crystal; symmetry; system; functional; remark; result
YCd2SbO6; R3; neutral Y vacancy, 40-atom cell; GGA-PBEsol; -; "M_tot per cell 3 Bohr magnetons; maximum local spin moment 0.248 Bohr magnetons"
RuNi3GeSi3; R3; -; r²SCAN; -; average DOS within approximately ±0.4 eV of the Fermi level 0.314 states/eV per atom
V₄InC₂As; P6̄m2; -; rev-vdW-DF2; -; average DOS within approximately ±0.2 eV of the Fermi level 0.647 states/eV per atom
LaLuCu₂O₂Se₂; P4mm; Sb(Se) (site 2 of 2), 1 in 8; r²SCAN; -; energy of substitution 2.05 eV
TaNb4Ga3; C2/c; neutral Nb vacancy, 32-atom cell, from the pure elements; r2SCAN+SOC; doubtful: it includes the strain energy of another functional's geometry; formation energy E_f 3.04 eV
TiMo2NbTe3Se5; Pm; -; optB88-vdW; -; calculated bandgap 0.00 eV
CaMg₅Sn₆; -; (010)-cut slab, about 14 Å thick ({110} on the underlying tetragonal axes), with Li for the outermost Mg; HSE06; doubtful; average DOS within approximately ±0.2 eV of the Fermi level 0.265 states/eV per atom
Ni6SbTe2; I4mm; -; GGA-PBEsol; -; E_form -0.19 eV atom⁻¹
ordered Mg₄Ta₀.₅Nb₁.₅O₉; P3; -; GGA-PBEsol; -; CBM effective mass 1.45 m₀
TiRuAgAl; I4̄m2; (100) facet, 3.7 Å film; r2SCAN+rVV10; doubtful; average DOS within approximately ±0.2 eV of the Fermi level 0.475 states/eV per atom
RbNaO; P4/nmm; (100) surface, 10.1 Å film; WC; -; electron affinity (EA) 1.34 eV
Na₃CrCl₆; P3̄1c; S(Cl), 1 in 24; MACE-MPA-0 (machine-learned potential); -; energy of substitution 2.43 eV